Computed values

With BEEF-vdW, we obtain for the (100) surface plane of CaPd₂Sn (space group Pna2₁, No. 33) (11.2 Å slab) (remark: doubtful: it includes the strain energy of another functional's geometry) a surface energy γ of 0.89 J m-2.

With SOGGA, we obtain for the (100) surface of Sr2NiH5 (space group I4mm) (5.2 Å film) (remark: doubtful: it includes the strain energy of another functional's geometry) a surface energy γ of 0.74 J m-2.

Calculations on the (010) surface plane of CdHg₄Te₅ (space group Imm2, No. 44) (11.5 Å slab) with Stillinger-Weber (force field) yield a surface energy γ of 0.42 J m-2.

Calculations on the (010) surface of Ba2ThCu2S5 (space group C2/m) (4.1 Å film) with DFT-HSE06 yield a surface energy γ of 0.55 J m-2.

With DFT (LDA), we obtain for the (11-20) surface of Sc2SbTe (space group R-3m) (6.2 Å film) (remark: doubtful: it includes the strain energy of another functional's geometry) a surface energy γ of 1.11 J m-2.

Calculations on the (100) surface plane of Pb₃Sn₂Se₂Te₃ (space group C2/m, No. 12) (12.7 Å slab) with DFT (LDA) (remark: doubtful: it includes the strain energy of another functional's geometry) yield a surface energy γ of 0.52 J m-2.

With MACE-MPA-0 (machine-learned potential), we obtain for the (101̄0) surface plane of NbAu₂ (space group P6/mmm, No. 191) (16.0 Å slab) a surface energy γ of 1.49 J m-2.

With DFT-HSE06, we obtain for the (101̄0) surface plane of V₂Mo₃Cr₄ (space group P3̄m1, No. 164) (10.9 Å slab) (remark: doubtful: it includes the strain energy of another functional's geometry) a surface energy γ of 3.49 J m-2.